DFT results

Ca2CeHfP4 (space group P2/m) | r2SCAN | Hf–P nearest-neighbor distance 2.67 angstrom | Ce–P nearest-neighbor distance 2.80 angstrom | Ca–P nearest-neighbor distance 2.87 angstrom
MgAg7Ga2Sn2 (space group Cmmm) | r2SCAN | ε″ (interband, 0.5 eV) 82 | ε″ (interband, 0.75 eV) 51 | ε″ (interband, 1 eV) 31 | ε″ (interband, 1.25 eV) 27 | ε″ (interband, 1.5 eV) 22 | ε″ (interband, 2 eV) 16
HfInTiZn (space group P4mm) | r2SCAN | average Bader volume of Hf 17.2 Å³ | average Bader volume of Ti 13.3 Å³ | average Bader volume of Zn 19.2 Å³ | average Bader volume of In 24.2 Å³
BaIn2Ir4Sn4 (space group I-42m) | r2SCAN | compression modulus 122 GPa